First-principles data

* Al4AsSb3 in P3m1, No. 156: PBEsol elastic constant C33 117.5 GPa, elastic constant C44 23.64 GPa, Voigt-Reuss-Hill Poisson ratio ν_VRH 0.279, Vickers hardness (empirical model) 4.443 GPa, longitudinal wave speed c_L in a polycrystal 4.833 km/s, isotropic aggregate V_S 2.675 km/s
* HfNbSe2Te2 in P-3m1, No. 164: rVV10 elastic constant C33 46.18 GPa, elastic constant C44 13.68 GPa, Voigt-Reuss-Hill Poisson ratio ν_VRH 0.232
* Sn3Se4Te2 in P-3m1, No. 164: rev-vdW-DF2 elastic constant C33 20.11 GPa, elastic constant C44 8.92 GPa, Voigt-Reuss-Hill Poisson ratio ν_VRH 0.314
* LaPtGe3 in I4mm, No. 107: HSE12s elastic constant C33 173.6 GPa, elastic constant C44 50.93 GPa, Voigt-Reuss-Hill Poisson ratio ν_VRH 0.316, longitudinal wave speed c_L in a polycrystal 4.306 km/s, isotropic aggregate V_S 2.234 km/s, Debye temperature from elastic wave velocities 273.7 K
* CdSnPAs in R3m, No. 160: PBEsol elastic constant C33 92.23 GPa, elastic constant C44 17.44 GPa, Voigt-Reuss-Hill Poisson ratio ν_VRH 0.329, longitudinal wave speed c_L in a polycrystal 4.007 km/s, isotropic aggregate V_S 2.023 km/s, Debye temperature from elastic wave velocities 226.2 K
* ZrHf2B6 in P6/mmm, No. 191: r2SCAN elastic constant C33 462.4 GPa, elastic constant C44 266.8 GPa, Voigt-Reuss-Hill Poisson ratio ν_VRH 0.131, longitudinal wave speed c_L in a polycrystal 7.889 km/s, isotropic aggregate V_S 5.141 km/s, Debye temperature from elastic wave velocities 778.8 K
* Ca2Li2SeTeF2 in P4mm, No. 99: PBEsol elastic constant C33 77.25 GPa, elastic constant C44 29.28 GPa, Voigt-Reuss-Hill Poisson ratio ν_VRH 0.255, longitudinal wave speed c_L in a polycrystal 4.783 km/s, isotropic aggregate V_S 2.742 km/s, Debye temperature from elastic wave velocities 346.1 K
* BaMg2P2O8 in P-3, No. 147: PBEsol elastic constant C33 103.4 GPa, elastic constant C44 22.00 GPa, Voigt-Reuss-Hill Poisson ratio ν_VRH 0.349, longitudinal wave speed c_L in a polycrystal 5.808 km/s, isotropic aggregate V_S 2.795 km/s, Debye temperature from elastic wave velocities 377.4 K